Co2FeSi6 (space group I4/mmm)
functional: DFT (r2SCAN)
chroma √(a*² + b*²): 15
L* colour parameter: 64
CIELAB a*: 14
b* value: 6
lowest plasma energy ħω_p over all polarisations: 4.35 eV
ω_p,mid/ω_p,max (principal values): 0.90

Pd2GaVO4 (space group R-3m)
functional: DFT (r2SCAN)
chroma √(a*² + b*²): 10
L* colour parameter: 62
CIELAB a*: -6
b* value: 8
lowest plasma energy ħω_p over all polarisations: 0.71 eV
ω_p,mid/ω_p,max (principal values): 0.87

pyrochlore-type F3Ni
functional: DFT (r2SCAN)
chroma √(a*² + b*²): 17
L* colour parameter: 37
CIELAB a*: 16
b* value: -6
flat-surface solar absorptance: 77 %
T_vis (daylight, 200 nm thick film): 8 %